Relaxed structures from a DFT study of Ta on W's site in free-standing monolayer WS2 (2H) under 4% biaxial tension

They can include metastable forms and reference structures, such as a clean host or a free molecule. Learned potentials proposed many of the starting structures, and made any amorphous part.

A slab (S72TaW35, charge +1), relaxed in rev-vdW-DF2:
108
Lattice="19.801 0 0 -9.9005 17.1482 0 0 0 19" pbc="T T F"
S 3.302 1.907 7.978
S 6.603 1.905 7.97
S 9.9 1.905 7.965
S 13.197 1.905 7.967
S 16.499 1.908 7.975
S 0 1.953 7.968
S -1.654 4.786 7.972
S 1.654 4.785 7.974
S 4.95 4.767 7.972
S 8.25 4.765 7.968
S 11.549 4.765 7.966
S 14.85 4.768 7.969
S -3.3 7.63 7.967
S 0 7.632 7.969
S 3.3 7.629 7.97
S 6.599 7.622 7.97
S 9.899 7.621 7.969
S 13.2 7.622 7.968
S -4.944 10.475 7.966
S -1.647 10.48 7.966
S 1.648 10.479 7.967
S 4.943 10.474 7.969
S 8.247 10.476 7.972
S 11.552 10.477 7.971
S -6.584 13.323 7.972
S -3.29 13.331 7.965
S 0 13.333 7.964
S 3.29 13.33 7.966
S 6.584 13.322 7.972
S 9.9 13.334 7.977
S -8.209 16.172 7.968
S -4.93 16.189 7.971
S -1.643 16.191 7.964
S 1.643 16.191 7.963
S 4.929 16.188 7.97
S 8.211 16.172 7.966
Ta 0 0 9.502
W -1.656 2.884 9.501
W 1.656 2.883 9.503
W 4.95 2.858 9.501
W 8.252 2.858 9.498
W 11.549 2.858 9.496
W 14.85 2.858 9.497
W -3.304 5.73 9.499
W -0.001 5.733 9.502
W 3.304 5.729 9.502
W 6.601 5.717 9.501
W 9.9 5.716 9.498
W 13.2 5.718 9.498
W -4.948 8.575 9.499
W -1.65 8.58 9.5
W 1.649 8.58 9.501
W 4.947 8.575 9.502
W 8.249 8.572 9.501
W 11.551 8.572 9.499
W -6.591 11.422 9.499
W -3.294 11.429 9.498
W 0 11.432 9.498
W 3.294 11.429 9.5
W 6.59 11.422 9.501
W 9.9 11.432 9.501
W -8.232 14.273 9.501
W -4.935 14.282 9.498
W -1.644 14.286 9.496
W 1.644 14.286 9.497
W 4.935 14.282 9.499
W 8.231 14.273 9.501
W -6.575 17.14 9.502
W -3.286 17.144 9.498
W 0 17.145 9.495
W 3.286 17.145 9.496
W 6.575 17.141 9.499
S 3.304 1.907 11.026
S 6.606 1.904 11.027
S 9.901 1.904 11.027
S 13.196 1.905 11.025
S 16.496 1.907 11.022
S -0.001 1.952 11.037
S -1.656 4.786 11.029
S 1.654 4.786 11.031
S 4.952 4.766 11.03
S 8.252 4.763 11.03
S 11.55 4.763 11.028
S 14.848 4.767 11.027
S -3.301 7.63 11.032
S -0.001 7.634 11.034
S 3.3 7.63 11.035
S 6.6 7.621 11.032
S 9.901 7.62 11.031
S 13.201 7.621 11.029
S -4.943 10.475 11.031
S -1.648 10.481 11.032
S 1.646 10.482 11.033
S 4.942 10.475 11.034
S 8.248 10.476 11.03
S 11.553 10.476 11.029
S -6.582 13.322 11.028
S -3.289 13.331 11.03
S 0 13.335 11.03
S 3.289 13.332 11.031
S 6.582 13.323 11.028
S 9.9 13.334 11.025
S -8.208 16.172 11.036
S -4.926 16.188 11.027
S -1.641 16.191 11.029
S 1.642 16.191 11.028
S 4.927 16.189 11.026
S 8.208 16.172 11.035

A slab (S72TaW35, net moment 1 μB), relaxed in rev-vdW-DF2:
108
Lattice="19.801 0 0 -9.9005 17.1482 0 0 0 19" pbc="T T F"
S 3.304 1.908 7.974
S 6.603 1.905 7.969
S 9.9 1.905 7.966
S 13.198 1.905 7.967
S 16.498 1.908 7.972
S 0.001 1.951 7.962
S -1.654 4.783 7.969
S 1.655 4.783 7.97
S 4.951 4.766 7.97
S 8.251 4.764 7.967
S 11.55 4.764 7.966
S 14.85 4.767 7.968
S -3.3 7.629 7.965
S 0 7.631 7.966
S 3.3 7.628 7.966
S 6.6 7.621 7.967
S 9.9 7.621 7.967
S 13.201 7.622 7.967
S -4.944 10.476 7.965
S -1.648 10.481 7.964
S 1.648 10.48 7.964
S 4.944 10.475 7.965
S 8.248 10.477 7.968
S 11.553 10.477 7.968
S -6.586 13.324 7.969
S -3.292 13.333 7.966
S 0 13.334 7.964
S 3.292 13.332 7.964
S 6.586 13.324 7.967
S 9.901 13.333 7.972
S -8.21 16.173 7.962
S -4.931 16.19 7.969
S -1.644 16.192 7.965
S 1.644 16.192 7.964
S 4.932 16.19 7.966
S 8.212 16.173 7.96
Ta 0.001 0 9.501
W -1.658 2.882 9.5
W 1.659 2.881 9.501
W 4.952 2.859 9.501
W 8.252 2.858 9.499
W 11.549 2.858 9.498
W 14.85 2.859 9.498
W -3.303 5.729 9.499
W 0 5.731 9.5
W 3.303 5.728 9.501
W 6.601 5.717 9.5
W 9.9 5.716 9.499
W 13.2 5.717 9.498
W -4.948 8.575 9.499
W -1.65 8.58 9.499
W 1.649 8.58 9.499
W 4.948 8.575 9.499
W 8.25 8.573 9.499
W 11.551 8.573 9.499
W -6.591 11.424 9.499
W -3.295 11.429 9.498
W 0 11.432 9.498
W 3.295 11.43 9.498
W 6.591 11.424 9.498
W 9.9 11.431 9.499
W -8.234 14.272 9.5
W -4.938 14.283 9.499
W -1.645 14.287 9.498
W 1.645 14.287 9.497
W 4.938 14.283 9.497
W 8.235 14.271 9.499
W -6.576 17.143 9.501
W -3.288 17.144 9.5
W 0 17.146 9.498
W 3.288 17.144 9.497
W 6.576 17.143 9.498
S 3.305 1.907 11.028
S 6.605 1.904 11.031
S 9.901 1.905 11.03
S 13.197 1.904 11.028
S 16.497 1.907 11.025
S 0 1.952 11.039
S -1.655 4.783 11.03
S 1.654 4.784 11.031
S 4.951 4.767 11.031
S 8.251 4.764 11.031
S 11.55 4.763 11.03
S 14.849 4.766 11.029
S -3.3 7.629 11.032
S 0 7.632 11.033
S 3.3 7.63 11.033
S 6.6 7.622 11.031
S 9.9 7.621 11.031
S 13.201 7.622 11.031
S -4.944 10.476 11.032
S -1.647 10.481 11.032
S 1.648 10.481 11.032
S 4.944 10.476 11.032
S 8.248 10.477 11.029
S 11.553 10.477 11.03
S -6.585 13.323 11.03
S -3.291 13.332 11.032
S 0.001 13.335 11.032
S 3.292 13.333 11.03
S 6.585 13.324 11.029
S 9.9 13.333 11.027
S -8.21 16.172 11.04
S -4.931 16.189 11.031
S -1.643 16.191 11.032
S 1.644 16.191 11.031
S 4.931 16.189 11.028
S 8.21 16.172 11.038

A slab (S72TaW35, charge -1), relaxed in rev-vdW-DF2:
108
Lattice="19.801 0 0 -9.9005 17.1482 0 0 0 19" pbc="T T F"
S 0 1.946 7.954
S 3.301 1.905 7.97
S 6.601 1.903 7.969
S 9.901 1.904 7.968
S 13.201 1.903 7.969
S 16.5 1.905 7.971
S -1.653 4.777 7.966
S 1.653 4.777 7.966
S 4.949 4.765 7.969
S 8.25 4.763 7.969
S 11.551 4.763 7.969
S 14.852 4.765 7.969
S -3.299 7.627 7.966
S 0 7.628 7.967
S 3.299 7.627 7.967
S 6.599 7.622 7.969
S 9.9 7.622 7.969
S 13.202 7.622 7.969
S -4.945 10.478 7.966
S -1.648 10.481 7.966
S 1.648 10.48 7.966
S 4.945 10.478 7.967
S 8.248 10.48 7.97
S 11.552 10.48 7.969
S -6.59 13.328 7.966
S -3.295 13.334 7.967
S 0 13.335 7.966
S 3.295 13.335 7.967
S 6.59 13.329 7.967
S 9.901 13.337 7.971
S -8.215 16.174 7.954
S -4.937 16.191 7.966
S -1.646 16.192 7.966
S 1.646 16.192 7.967
S 4.938 16.191 7.967
S 8.215 16.175 7.955
Ta 0.001 0 9.5
W -1.656 2.877 9.5
W 1.657 2.877 9.5
W 4.95 2.858 9.5
W 8.251 2.857 9.5
W 11.551 2.857 9.501
W 14.852 2.858 9.501
W -3.3 5.726 9.5
W 0 5.726 9.5
W 3.299 5.725 9.5
W 6.599 5.717 9.5
W 9.9 5.716 9.501
W 13.202 5.717 9.501
W -4.948 8.576 9.5
W -1.649 8.579 9.5
W 1.649 8.579 9.501
W 4.947 8.576 9.501
W 8.249 8.574 9.501
W 11.551 8.574 9.501
W -6.592 11.428 9.5
W -3.296 11.43 9.5
W 0 11.432 9.501
W 3.296 11.43 9.501
W 6.592 11.428 9.501
W 9.9 11.433 9.501
W -8.237 14.275 9.5
W -4.941 14.285 9.5
W -1.646 14.287 9.501
W 1.646 14.287 9.501
W 4.942 14.285 9.501
W 8.238 14.275 9.501
W -6.581 17.144 9.5
W -3.292 17.143 9.5
W 0 17.145 9.501
W 3.293 17.143 9.501
W 6.581 17.144 9.501
S 0 1.946 11.045
S 3.301 1.905 11.029
S 6.601 1.904 11.031
S 9.901 1.904 11.033
S 13.201 1.904 11.032
S 16.501 1.906 11.03
S -1.653 4.777 11.034
S 1.653 4.776 11.034
S 4.949 4.764 11.031
S 8.25 4.763 11.032
S 11.551 4.763 11.032
S 14.852 4.765 11.032
S -3.299 7.627 11.034
S 0 7.627 11.034
S 3.299 7.626 11.034
S 6.599 7.622 11.032
S 9.9 7.622 11.032
S 13.202 7.622 11.032
S -4.945 10.478 11.034
S -1.648 10.48 11.035
S 1.648 10.48 11.035
S 4.945 10.478 11.035
S 8.248 10.48 11.032
S 11.552 10.48 11.032
S -6.59 13.328 11.035
S -3.295 13.334 11.034
S 0 13.335 11.035
S 3.295 13.334 11.035
S 6.591 13.329 11.035
S 9.901 13.337 11.031
S -8.214 16.175 11.045
S -4.938 16.192 11.034
S -1.646 16.192 11.034
S 1.646 16.192 11.035
S 4.938 16.191 11.036
S 8.216 16.175 11.046
